{"formula": "MgSc2Si2", "sg": "P4/mbm", "case": "Nb substituting for Sc, 1 in 12", "xc": "HSE", "substitution energy [eV]": 0.93}
{"formula": "Al3B3N5P", "sg": "Cm", "xc": "GW (G₀W₀@HSE06)", "remark": "doubtful: a reported test of magnetic order or of stability may not show what is said of it", "calculated largest eigenvalue gap in the neighborhood of the Fermi level [eV]": 3.321, "calculated E_gap (HOMO-LUMO) [eV]": 3.321}
{"formula": "Ga2BN2P", "sg": "Imm2", "case": "(100) surface, 8.0 Å film", "xc": "r²SCAN", "VBM depth below vacuum [eV]": 5.51}
{"formula": "chalcopyrite-type CuPN2", "case": "substitutional Bi impurity at the Cu site, 1 of 8 replaced", "xc": "r²SCAN", "net spin magnetisation per cell [Bohr magnetons]": 0.086, "largest atomic spin magnetic moment [Bohr magnetons]": 0.007}
{"formula": "Sr3Cd2P4", "sg": "C2/m", "case": "(0 1 0) face, film thickness 6.4 Å", "xc": "r2SCAN+D3(BJ)-ATM", "remark": "doubtful: the cells may differ in a second way, such as a distortion that only some of them made, so their differences needn't come from the stated change", "surface energy [J m-2]": 1.01}
{"formula": "Sr6GeN2", "sg": "C2/m", "case": "(0 1 0) face, film thickness 10.5 Å", "xc": "HSE12s", "remark": "doubtful: it includes the strain energy of another functional's geometry", "surface energy [J m-2]": 0.41}
{"formula": "Ba2Hf3O8", "sg": "C2/m", "case": "(1 1 0) face, film thickness 5.7 Å", "xc": "TM", "VBM depth below vacuum [eV]": 4.87}
{"formula": "MgAgZn2Se4", "sg": "I-42m", "xc": "r²SCAN", "mean density of states in a window of roughly ±0.4 eV centred on EF [states/eV per atom]": 0.507}
{"formula": "YCoGe", "sg": "P4/nmm", "case": "neutral antisite Co on the Y sublattice, 24-site supercell", "xc": "N12", "mean density of states in a window of roughly ±0.4 eV centred on EF [states/eV per atom]": 0.918, "spin polarization P close to the Fermi level [%]": -3.04, "net spin magnetisation per cell [Bohr magnetons]": 2.291, "largest atomic spin magnetic moment [Bohr magnetons]": 1.292}
{"formula": "AgCuGa4", "sg": "P4/mmm", "case": "substitutional Mg impurity at the Ag site, 1 of 4 replaced", "xc": "TM", "mean density of states in a window of roughly ±0.4 eV centred on EF [states/eV per atom]": 0.311}
{"formula": "BaRa2Al3Si3H3", "sg": "R3", "xc": "SCAN", "hole effective mass (harmonic mean over directions) [m_0]": 1.211, "optical transition energy (median) [eV]": 3.101}
{"formula": "Pt2B", "case": "(010) film, about 8 Å thick, with Ni for the outermost Pt", "xc": "GGA-PBEsol", "nearest-neighbor distance averaged over all atoms [angstrom]": 2.072, "out-of-plane distance between the outermost atoms [angstrom]": 6.304, "distance from a substituted site to the nearest host atom in the film [angstrom]": 2.006}
{"formula": "Na2SnI2Cl2", "sg": "Cmmm", "xc": "DFT-LDA", "hole effective mass (harmonic mean over directions) [m_0]": 0.501, "formation energy referenced to the Cmmm phases of Na2SnI4 and Na2SnCl4 [meV/atom]": 9.117}
{"formula": "ordered In0.75Al0.25As", "sg": "R-3m", "case": "substitutional Sb impurity at the In site (site 2 of 2), 1 of 12 replaced", "xc": "GGA-PBEsol", "mean density of states in a window of roughly ±0.4 eV centred on EF [states/eV per atom]": 0.457}
{"formula": "Ru3Ir", "sg": "Pmmn", "xc": "MACE-MPA-0 (machine-learned potential)", "average volume per atom [Å3/atom]": 14.0}
{"formula": "Sc4Rh2CoPd", "sg": "R-3m", "case": "(10-10) surface, 3.9 Å film", "xc": "GGA-PBEsol", "work function Φ [eV]": 3.07}
{"formula": "Si4CGe3", "sg": "I-42m", "case": "substitutional B impurity at the C site, 1 of 8 replaced", "xc": "r2SCAN+D3(BJ)", "calculated largest eigenvalue gap in the neighborhood of the Fermi level [eV]": 0.430, "calculated E_gap (HOMO-LUMO) [eV]": 0.000}
{"formula": "Y2ScGa6", "sg": "P6/mmm", "case": "(10-10) face, film thickness 6.3 Å", "xc": "GGA-PBEsol", "nearest-neighbor distance averaged over all atoms [angstrom]": 2.686, "vertical distance between the film's topmost and bottommost nuclei [angstrom]": 4.593, "shortest interatomic contact [angstrom]": 2.493}
{"formula": "LaNi4Ge2", "sg": "I4/mcm", "xc": "GGA-PBEsol", "wavenumber of the lowest-lying optical phonon at the Brillouin zone centre (negative if imaginary) [1/cm]": 62.81}
{"formula": "Sc2NS", "sg": "P63/mmc", "case": "(11-20) surface, 8.3 Å film", "xc": "GGA-PBEsol", "mean density of states in a window of roughly ±0.2 eV centred on EF [states/eV per atom]": 0.353}
{"formula": "Sc5TeSe5", "sg": "P-1", "case": "neutral Sc-on-Se antisite (site 1 of 3), 33-atom cell", "xc": "r²SCAN", "average outward displacement of the defect's nearest neighbors [angstrom]": 0.142, "maximum host-atom displacement [angstrom]": 0.183}
{"formula": "Ti8C5", "sg": "R-3m", "case": "substitutional Ga impurity at the Ti site (3-fold site), 1 of 16 replaced", "xc": "r²SCAN", "mean density of states in a window of roughly ±0.4 eV centred on EF [states/eV per atom]": 0.449}
{"formula": "Cd3Zn2Te4Se", "sg": "Cm", "xc": "Stillinger-Weber (force field)", "bulk modulus K [GPa]": 51}
{"formula": "SrPd12", "sg": "Immm", "case": "neutral N interstitial, 26-atom cell", "xc": "SOGGA", "mean density of states in a window of roughly ±0.4 eV centred on EF [states/eV per atom]": 1.309}